Simulation summary

Q: What does DD-PBE0 on HSE06 geometries give for a pair made of a B antisite on the N site and C on the N site in hexagonal boron nitride (at the measured lattice, charge 0, spin 1/2, about C1 symmetry, nucleus: B with 1 N at 1.38 Å, 1 C at 1.50 Å and 1 B at 1.59 Å, 1.59 Å from the atom with the most spin)?
A: The isotropic hyperfine parameter a for ¹¹B is 18.5 MHz, the axial part b of the boron-11 hyperfine tensor (where A∥ = a + 2b) is 10.8 MHz, the ¹¹B quadrupolar coupling constant CQ is -3.31 MHz and the Voronoi spin population of the atom is 0.119 electrons.